Calculations on the reaction O-[C5H13O2Si]* + MoO2Cl2 → O-MoOCl2(O[C5H13O2Si])* at a full inhibitor layer of trimethoxy(propyl)silane (bound by Si(nPr)(OMe)3 + H* → SiC5H13O2* + CH4O; 2.8 per nm²), less one molecule per cell, on amorphous SiO2 surface bearing 4.1 OH groups per nm² (simulation cell cross-section 1.45 nm²) with HSE06-D3(BJ)//r2SCAN+rVV10 (remark: not checked against measurements; from a constrained structure, not a true saddle; one patch of a glass that a learned potential made; the slab has a lower form; the true top may be higher) yield a transition-state energy (relative to the separated reactants) of 0.55 eV and an activation barrier (from the adsorbed state) of 1.44 eV. With r²SCAN, we obtain for an As dangling bond (backed by one As, one Ga and one In) near the interface of Al2O3 on As-terminated In0.5Ga0.5As(001) (1.4 Å into the In0.5Ga0.5As from interface 2, the lower As-terminated (001) face of In0.5Ga0.5As against Al2O3, total charge 0, reaction: among the atoms of As• + HCl, a step that breaks As-H and forms As-H) (remark: one path at one site in one model; not checked against measurements) an energy of the initial state relative to the neutral dangling bond alone and HCl in the gas of -0.88 eV, an energy of the final state relative to the neutral dangling bond alone and HCl in the gas of -1.00 eV and a reaction energy from separated reactants to separated products of 1.85 eV. Calculations on the aqueous conversion of [Cu(C3H4N2)2]⁺ (linear, singlet, ligand bound by 2 ring N, protonated at ring N ×2) to [Cu(C3H4N2)2(H2O)2]⁺ (seesaw, singlet, ligand bound by 2 ring N, protonated at ring N ×2) (balanced by liquid water; ligand, in any protonation state: pyrazole) with ωB97M-V/SMD//B3LYP-D4 with 12 explicit outer waters and a learned potential's vibrations (remark: not checked against measurements; unsure by about 10 kJ/mol) yield a standard Gibbs energy change at 25 °C of 3.0 kJ/mol. Calculations on the reaction Si-O + HCl → Si-Cl + H-O of one molecule with one Si-O bond in amorphous SiO2 with one OH group per six Si atoms (Si36O75H6 model) (attack on Si bonded to 4 O, cleaving one 1.61 Å bond to O that bridges 2 Si at 141°, site chosen for low product energy) with r2SCAN+rVV10 (remark: the glass is a bond-switching model) yield a theoretical gap of the cell at Γ (before the molecule comes) of 6.12 eV, a theoretical gap of the cell at Γ (with the molecule beside it, before it reacts) of 5.63 eV, a theoretical gap of the cell at Γ (at the transition state) of 5.07 eV and a theoretical gap of the cell at Γ (in the product) of 5.97 eV. Calculations on the gas-phase dissociative electron attachment e⁻ + Zr(SMe)4 → Zr(SMe)3⁻ + SMe with B2GP-PLYP-D3(BJ)//ωB97X-D3(BJ) (remark: not checked against measurements) yield a thermochemical threshold energy at 0 K of 2.94 eV. With HSE06 on r2SCAN+rVV10 geometries, we obtain for polar orthorhombic Hf0.5Zr0.5O2 (space group 29) with cation-site Y at 6.25% and compensating O vacancies on 1.56% of the O sublattice (biaxially strained (-1%) (001) film, single Hf15Zr15Y2O63 SQS, coherent polarization reversal, O-crossing path through Pbcm (cation planes traversed)) a theoretical band gap (at the transition state) of 4.90 eV. With RPBE, we obtain for a Cu–vacancy defect pair (Cu(Ti)–V(Ti)) in alpha-titanium [No. 194] (in the energetically most favorable arrangement on its migration route) (remark: a rival form or path lies close; the same calculation in PBEsol missed its lab check) a relaxation volume of -12.3 Å³. Calculations on an In atom (neighbours O at 2.08, 2.13, 2.18, 2.20 and 2.22 Å; nearest metal Zn at 3.04 Å; 3.1 Å from the defect) at interstitial H (charge 0; as H on metal; nearest metals In at 2.2 Å, Ga at 2.7 Å, Ga at 2.9 Å, Zn at 3.0 Å and Zn at 3.0 Å) in amorphous In-Ga-Zn oxide (In:Ga:Zn = 1:3:2) with HSE06 on r2SCAN geometries (remark: a learned potential made the glass; this form is never the stable one in HSE06) yield a net s spin on the atom (in its PAW sphere) of -0.001 electrons, a net p spin on the atom (in its PAW sphere) of -0.001 electrons and a net d spin on the atom (in its PAW sphere) of 0.000 electrons. Calculations on an In atom (bonded to 6 O; 3.47 Å from the defect) at an O vacancy (charge +2; the missing O was bonded to 2 In and 1 Ga; nearest metals Ga at 1.8 Å, In at 2.5 Å, In at 2.6 Å, In at 2.9 Å and In at 3.4 Å) in amorphous indium gallium oxide with an atomic In:Ga ratio of 2:1 with r²SCAN (remark: such values missed their lab check, which had only other elements; a learned potential made the glass; includes a lasting rearrangement of the glass) yield a quadrupole coupling C_Q of ¹¹⁵In of 176 MHz and a field-gradient asymmetry η of 0.59. Calculations on an In atom (bonded to 6 O; 3.37 Å from the defect) at an O vacancy holding one H (charge -1; as H on metal; the missing O was bonded to 1 In, 1 Ga and 1 Zn; nearest metals Zn at 1.8 Å, In at 2.4 Å, Ga at 2.8 Å, In at 2.9 Å and Zn at 3.0 Å) in amorphous InGaZnO4 of low density (5.53 g/cm³) with r²SCAN (remark: not checked against measurements; a learned potential made the glass; metals trap two of the electrons, and in HSE06 such forms are almost never as stable as charge +1; includes a lasting rearrangement of the glass; without the cell's charged background, about 0.2 eV higher per unit of positive charge; with the core hole its sign may differ) yield an initial-state In 1s binding-energy shift (relative to its element's mean in the defect-free film) of -0.14 eV and an initial-state In 1s binding-energy shift (relative to the same atom without the defect) of 0.09 eV. With r2SCAN+rVV10 with HSE06 band edges, we obtain for Sb at the W position (Sb(W)) in tungstenite (tungsten(IV) sulfide) [No. 194] (at the chemical-potential limit giving the lowest formation energy, Δμ(Sb) = -0.79 eV, Δμ(W) = -2.74 eV (elemental references)) (remark: not checked against measurements) a formation energy with Fermi level at valence band top (charge 0) of 3.93 eV, a formation energy with Fermi level at valence band top (charge -1) of 4.27 eV, a formation energy with Fermi level at valence band top (charge -2) of 5.75 eV and a formation energy with Fermi level in mid gap of 3.48 eV. With r²SCAN, we obtain for wurtzite GaN with Mg on 12.5% of the cation sites and Mo on 4.17% of the cation sites (stress-free, one quasi-random Ga40Mg6Mo2N48 cell) (remark: not checked against measurements) a static permittivity perpendicular to c (at fixed strain) of 10.80 and a static permittivity along c (at fixed strain) of 12.70. With B2GP-PLYP-D3(BJ)//ωB97X-D3(BJ), we obtain for vapor-phase Mo(O2CH)3 splitting into neutral Mo(O2CH)2 and O2CH fragments (remark: not checked against measurements) a bond dissociation energy at 0 K of 4.28 eV. With r²SCAN, we obtain for a N–O defect pair (N(C)–O(i)) in 4H-carborundum [No. 186] (4H polytype, charge -1, Cs symmetry, local vibrational mode: the 2nd highest of 2 found about its light atoms, mostly of atoms other than the defect's O and N, in a phonon gap) (remark: further local modes may be missing) a share of the mode's kinetic energy (on a nearby C, the 4th highest in share of 4 such) of 0.04, a share of the mode's kinetic energy (on a Si 1.78 Å from the defect's N) of 0.02 and a share of the mode's kinetic energy (on the defect's O) of 0.02. With GGA-PBEsol, we obtain for Hf/C co-substituted wurtzite Al0.67Sc0.33N (4.17% of cation sites Hf, 4.17% of anion sites C) (zero pressure, one Al30Sc16Hf2C2N46 SQS) (remark: not checked against measurements) a lattice constant a of 3.311 Å and a lattice constant c of 4.915 Å. Calculations on the gas-phase dissociative electron attachment e⁻ + Si(CH2SiMe3)(OMe)3 → Si(OMe)3 + CH2SiMe3⁻ with PBE0-D3(BJ)//ωB97X-D3(BJ) (remark: not checked against measurements) yield a thermochemical threshold energy at 0 K of 3.34 eV. With r2SCAN-D4//ωB97X-D3(BJ), we obtain for vapor-phase LaCl3(C2H4) splitting into neutral LaCl3 and C2H4 fragments (remark: not checked against measurements) a bond dissociation energy at 0 K of 0.66 eV. Calculations on interstitial Li in wurtzite GaN [P63mc] (charge +1) with r²SCAN yield a Bader charge of N (mean over 3 atoms 1.9 Å from the defect's centre) of -1.66 e, a Bader charge of Ga (mean over 3 atoms 2.3 Å from the defect's centre) of 1.57 e, a Bader charge of Ga (mean over 3 atoms 2.4 Å from the defect's centre) of 1.58 e, a Bader charge of N (mean over 3 atoms 2.6 Å from the defect's centre) of -1.62 e and a Bader charge of N (mean over 3 atoms 3.8 Å from the defect's centre) of -1.61 e. With r2SCAN molecular dynamics, we obtain for one impact of a neutral 25 eV He atom on uncovered W(100) substrate (incidence along the surface normal, impact parameter 1.08 Å with respect to first-layer W and 1.44 Å with respect to W at 1.5 Å depth, surface temperature 0 K, depth counted downward from the top host atom) (remark: one trajectory, not a mean) a kinetic energy of the slab (at 12.4 fs) of 0.24 eV, a kinetic energy of the slab (at 15.1 fs) of 0.79 eV, a kinetic energy of the slab (at 19.1 fs) of 1.71 eV, a kinetic energy of the slab (at 20.6 fs) of 2.27 eV, a kinetic energy of the slab (at 28.7 fs) of 3.41 eV and a kinetic energy of the slab (at 33.5 fs) of 3.84 eV. With r2SCAN-D4//PBE0-D3(BJ), we obtain for the gas-phase reaction Si(NMe2)3(NEt2) → Si(NHEt)(NMe2)3 + C2H4 (remark: not checked against measurements) an activation enthalpy at 298 K (one step) of 275.0 kJ/mol. With harmonic transition-state theory on optB88-vdW//rev-vdW-DF2, we obtain for the reaction AlH(CH3)2* → AlH(CH3)* + CH3* on Al/Ir-terminated IrAl(110) (remark: the same calculation in rev-vdW-DF2 missed its lab check on barriers; it probably has a faster way to split) a log10 of the reaction probability per collision from the gas (300 °C) of 0.0. With PBE0-D3(BJ)//ωB97X-D3(BJ), we obtain for gaseous BH(NH3) (name: amminehydridoboron) (remark: not checked against measurements; a ground state's spin is unsure) a vertical ionization energy of 6.38 eV and an adiabatic ionization energy of 6.00 eV. Calculations on the balanced reaction Mo(C6H6)2(g) + 9 CH3OH(g) ⟶ Mo(s) + 12 CH4(g) + 9 CO(g) with ωB97M-V with measured sublimation enthalpies (remark: this method missed its lab check) yield a reaction enthalpy at 298 K of -4.43 eV. Calculations on Al1 Ni1 Y1 [No. 189] (geometry optimized at the r²SCAN level) with LAK + Boltzmann transport with a constant mean free path (remark: the same calculation in r2SCAN missed its lab check; a component's sign depends on the scattering that is assumed; so anisotropic that a polycrystal's value can lie far from the mean) yield an ordinary weak-field Hall coefficient at 295 K (negative if electron-like) (field along a) of 0.816 ×10⁻¹⁰ m³/C, an ordinary weak-field Hall coefficient at 295 K (negative if electron-like) (field along c) of -0.508 ×10⁻¹⁰ m³/C and an ordinary weak-field Hall coefficient at 295 K (negative if electron-like) (averaged over directions) of 0.375 ×10⁻¹⁰ m³/C. Calculations on the initial uptake of bis(ethylcyclopentadienyl)ruthenium with no inhibitor on Cu(111) (bare) versus SiOCH, represented by methylated amorphous SiO2 with 2.8 Si–CH3 and 1.4 OH per nm² (p_precursor = 10 Pa) with transition-state theory on optB88-vdW//r2SCAN+rVV10 (no better than guessing on published processes) (remark: r2SCAN+rVV10 missed its lab check on sticking probabilities; first steps on ideal surfaces, not a film's selectivity; one patch of a glass that a learned potential made; the limits are for a further step that takes 1 s or no time; the slab may have a lower form; this approach missed its lab check on selectivity; uptake on Cu(111) may be too high; uptake on SiOCH may be too high) yield a lower limit of log10 of the uptake rate on Cu(111) over that on SiOCH (150 °C) of 9.4, a lower limit of log10 of the uptake rate on Cu(111) over that on SiOCH (250 °C) of 9.8, a lower limit of log10 of the uptake rate on Cu(111) over that on SiOCH (350 °C) of 7.6, a upper limit of log10 of the uptake rate on Cu(111) over that on SiOCH (150 °C) of 18.1, a upper limit of log10 of the uptake rate on Cu(111) over that on SiOCH (250 °C) of 13.2 and a upper limit of log10 of the uptake rate on Cu(111) over that on SiOCH (350 °C) of 10.4. With r2SCAN + SOC + Boltzmann transport with a constant mean free path, we obtain for YGaI [P-3m1] (r2SCAN structure) (remark: the same calculation in r2SCAN missed its lab check; without dispersion, so weakly bound layers or chains may lie too far apart; so anisotropic that a polycrystal's value can lie far from the mean) an apparent carrier density from the size of the mean Hall coefficient at 295 K of 0.453 ×10²² cm⁻³ and a Hall mobility at 295 K per nm of mean free path of 1.30 cm²/(V s). With RPBE//rev-vdW-DF2, we obtain for the elementary step CH2CHC* → CHCHC* + H* over the silicon-terminated (021) facet of C49-phase TiSi2 (axis convention a < c < b) an activation barrier from the adsorbed reactant of 1.06 eV. Calculations on gaseous Sn(allyl) (name: (allyl)tin) with binary-encounter-Bethe (BEB) theory on Hartree-Fock orbitals with an ωB97M-V threshold (remark: not checked against measurements) yield a peak total electron-impact ionization cross section of 12.5 Å² and an electron energy at the peak of the ionization cross section of 58 eV. Calculations on S migration by the interstitial mechanism in Pd [Fm-3m] (under 1 bar of S2, as if the solution stayed dilute and no compound formed) with PBEsol + harmonic transition-state theory on rescaled r2SCAN geometries and vibrations (remark: not checked against measurements; run without spin, though r2SCAN would give the crystal moments) yield a log10 of the permeability in atoms/(m s) (800 °C) of 14.0. With PBE0-D3(BJ)/SMD//B3LYP-D4, we obtain for the aqueous cleavage of the Si-O bond of SiH-O at a corner of the cage Si4O6, whose other corners bear H (a cluster model of hydrogen silsesquioxane) by HF2⁻ (3 further explicit waters, etchant at 1 mol/L, associative path) (remark: this method missed its lab check; no saddle was found, so a constrained structure stands in for it) a Gibbs energy of the first transition state relative to the separated reactants (Si-F forms, 25 °C) of 33.0 kJ/mol. Calculations on CH2NH* → CHNH* + H* on Co/Si-terminated CoSi(100) with harmonic transition-state theory on r2SCAN+rVV10//rev-vdW-DF2 (remark: the same calculation in rev-vdW-DF2 missed its lab check on barriers; the slab's lower magnetic state isn't used) yield a log10 of the forward rate constant in s⁻¹ (200 °C) of 5.8, a log10 of the forward rate constant in s⁻¹ (300 °C) of 7.1, a log10 of the forward rate constant in s⁻¹ (400 °C) of 8.1, a log10 of the backward rate constant in s⁻¹ (300 °C, per site at unit coverages) of 10.8 and a log10 of the reaction probability per collision from the gas (300 °C) of 0.0. Calculations on a surface Ru atom (bonded to 6 Al and 4 Ru, and to Cl of the adsorbate; level with the adsorbate-free surface's top heavy atom; one of 3 alike) beside reacted SnCl4 (split into Cl2Sn (on Ru) and 2 × Cl (on Al and Ru)) on clean (110)-oriented RuAl surface (1.00 nm⁻² coverage) with RPBE ΔSCF on r2SCAN+rVV10 geometries (remark: its lab check passed, but had no case like this; its calibration, in a metal, may not carry over; other products may be lower) yield a core-level Ru 3d5/2 binding energy (from the Fermi level, calibrated to one measured line) of 278.68 eV.